1. CaLaMnNbO6 (space group P21): r²SCAN largest local moment 4.10 μB, net magnetization 0.00 T, magnetic energy difference ΔE = E_other − E_FM (lowest-energy other order) -10 meV per magnetic atom
2. Sc2Rh5ZnB2 (space group P4/mbm): r2SCAN+rVV10 density 8.86 g/cm³, ΔE vs. competing phases -97 meV per atom, cohesive energy per atom 6.07 eV/atom, DOS at the Fermi level 0.44 per eV per atom